Q: What does SCAN+rVV10 give for ordered Mg0.5Zn0.5La (#225) (remark: doubtful: it includes the strain energy of another functional's geometry)?
A: The energy of formation is -0.19 eV/atom.

Q: What does DFT-PBEsol give for the (110) surface of Ag9Cu (Pmmm) (9.3 Å film) (remark: doubtful)?
A: The density of states within about 0.2 eV of the Fermi level is 0.395 states/eV per atom.

Task: estimate the HISS result for the Ni-Cu-Sn compound Ni3Cu3Sn2 (#47).
Answer: density of states within about 0.4 eV of the Fermi level 0.320 states/eV per atom

Task: estimate the r²SCAN+rVV10 result for a neutral Ge-on-Ni antisite (4-fold site) in Ca2AuNi3Ge4 (calcium gold nickel germanide) (#115) (30 atoms per supercell).
Answer: density of states within about 0.4 eV of the Fermi level 0.414 states/eV per atom

Task: estimate the HSE06+D3(BJ) result for a neutral Cl-on-Br antisite in WCl3Br (Immm) (30-atom cell, from the pure elements) (remark: doubtful: it includes the strain energy of another functional's geometry).
Answer: defect formation energy -0.18 eV

Q: What does DFT-PBEsol give for the (010) surface plane of CdHgZn3Te5 (cadmium mercury zinc telluride) (#8) (thickness t = 8.8 Å)?
A: The electron affinity is 3.73 eV.

Q: What does DFT-PBEsol give for Sb substituting for Cu in TiCu2Al (Fm-3m) (1 in 16) (remark: doubtful)?
A: The substitution energy is 2.00 eV.

Q: What does DD-RSH-CAM give for Ca substituting for Mg in MgAlNO (Pca21) (1 in 8)?
A: The computed widest gap near the Fermi level is 5.515 eV and the computed gap between filled and empty levels is 5.515 eV.

Q: What does DFT (r2SCAN) give for neutral Li at an interstitial site in MgMnO2 (magnesium manganese oxide) (#12) (32 atoms per supercell) (remark: doubtful: the moment doesn't fit the electron count, so bands are partly filled on this k-mesh)?
A: The net spin moment of the cell is 0.806 μB and the largest spin moment on one atom is 4.342 μB.

Q: What does MACE-MPA-0 (machine-learned potential) give for vanadium-site W in Ta5VCN5 (#156) (1 of 4 replaced)?
A: The substitution energy is 1.16 eV.

Task: estimate the DFT-PBEsol result for Cl-site Se in a sheet of ZrBrCl (x_Se = 25%) (remark: doubtful).
Answer: work function 4.68 eV

Q: What does DSH give for a neutral vacant N site (site 7 of 8) in In5Ga2AlN8 (indium gallium aluminum nitride) (#156) (48 atoms per supercell) (remark: doubtful: the moment doesn't fit the electron count, so bands are partly filled on this k-mesh)?
A: The computed widest gap near the Fermi level is 1.426 eV, the computed gap between filled and empty levels is 0.000 eV, the net spin moment of the cell is 0.778 μB and the largest spin moment on one atom is 0.034 μB.

Task: estimate the SevenNet-l3i5 (machine-learned potential) result for HfSnGeSiO8 (#44).
Answer: highest zone-centre vibration of the computed cell 834.6 cm⁻¹

Task: estimate the r²SCAN+D3(BJ)+SOC result for the (100) surface plane of Nb-Rh-Pt-Cu compound NbRhPtCu (#119) (thickness t = 5.9 Å).
Answer: work function 4.65 eV

Q: What does DFT-PBEsol give for O-site S (site 2 of 2) in KH4MnO2Cl3 (#2) (1 of 8 replaced)?
A: The lattice constant a is 6.328 Å, the lattice constant b is 7.036 Å, the lattice constant c is 9.357 Å, the mean distance from the doped site to its 2 nearest neighbours is 1.383 Å and the change in volume per atom is 4.184 %.

Task: estimate the PET-OMat-S (machine-learned potential) result for the Y-Ir-Zn compound Y8IrZn2 (#12).
Answer: volume 26.6 Å³/atom

Q: What does DFT-PBEsol give for tantalum dioxide(010) surface (#14) (thickness t = 7.2 Å)?
A: The electron affinity is 3.99 eV.

Q: What does DFT (r2SCAN) give for Ag-site Au (site 2 of 4) in silver metavanadate (#1) (1 of 8 replaced)?
A: The substitution energy is 1.14 eV.

Task: estimate the r²SCAN+rVV10 result for Cu-site Fe in stannite copper zinc germanium selenide (#121) (1 of 8 replaced) (remark: doubtful: the moment doesn't fit the electron count, so bands are partly filled on this k-mesh).
Answer: net spin moment of the cell 3.322 μB and largest spin moment on one atom 3.076 μB

Task: estimate the HISS result for the (11-20) surface plane of KMnVF6 (potassium manganese vanadium fluoride) (#149) (thickness t = 8.2 Å).
Answer: largest spin moment on one atom 4.464 μB

Task: estimate the DFT (r2SCAN) result for Ti-site vanadium in TiCoSi (titanium cobalt silicide) (#189) (1 of 9 replaced).
Answer: density of states within about 0.4 eV of the Fermi level 0.594 states/eV per atom, spin polarisation near the Fermi level 6.02 %, net spin moment of the cell 4.234 μB and largest spin moment on one atom 1.253 μB

Q: What does hybrid DFT (HSE06) give for In3Ga2P2As3(010) surface (#8) (thickness t = 6.2 Å)?
A: The electron affinity is 4.44 eV.

Task: estimate the WC result for the (110) surface of LiCu2Si (Fm-3m) (8.0 Å film).
Answer: density of states within about 0.2 eV of the Fermi level 0.319 states/eV per atom

Q: What does DFT (r2SCAN) give for a substitutional Mo dopant in platinum (1 of 27 replaced)?
A: The lattice constant a is 3.939 Å, the mean distance from the doped site to its 12 nearest neighbours is 2.743 Å and the change in volume per atom is -0.051 %.

Q: What does DFT (r2SCAN) give for a (11-20)-cut slab of V3PO7 (thickness ≈ 8 Å, indices referred to the ordered cell, Ti substituted for the outermost V)?
A: The ionization energy is 6.02 eV.

Q: What does DFT (r2SCAN) give for the (100) surface plane of NpCu2Ge2 (neptunium copper germanide) (#139) (thickness t = 8.0 Å) (remark: doubtful: the cells may be in different spin or electronic states, so their differences needn't come from the stated change)?
A: The surface energy is 1.28 J/m2.

Q: What does r²SCANh give for Pb-site Mn in pyrite-type lead dioxide (1 of 8 replaced)?
A: The computed widest gap near the Fermi level is 0.474 eV, the computed gap between filled and empty levels is 0.474 eV, the net spin moment of the cell is 3 μB and the largest spin moment on one atom is 2.852 μB.
As measured, undoped PbO2 (β, P42/mnm) has an optical gap of 1.7 eV.

Task: estimate the DFT (r2SCAN) result for the Ta-Ti-Ni-Al compound Ta2TiNi3Al18 (#5).
Answer: density of states within about 0.4 eV of the Fermi level 0.344 states/eV per atom and energy of mixing from TiNiAl6 and TaNiAl6 in the C2 structure 1.115 meV/atom

Task: estimate the MACE-MPA-0 (machine-learned potential) result for the (100) surface plane of Mo-Ag compound Mo5Ag (#10) (thickness t = 8.0 Å).
Answer: surface energy 2.53 J/m2

Q: What does OFR2 give for the (11-20) surface plane of Ru-Ir compound Ru3Ir (#187) (thickness t = 8.1 Å)?
A: The density of states within about 0.2 eV of the Fermi level is 1.441 states/eV per atom.

Task: estimate the PBEsol+DMFT result for tetragonal rutile vanadium dioxide.
Answer: largest lasting moment of a d shell in the paramagnet 0.646 μB and largest instantaneous moment of a d shell 1.573 μB

Q: What does DFT (r2SCAN) give for the Mg-Sc-Pt compound MgScPt (#157)?
A: The density of states within about 0.4 eV of the Fermi level is 0.710 states/eV per atom.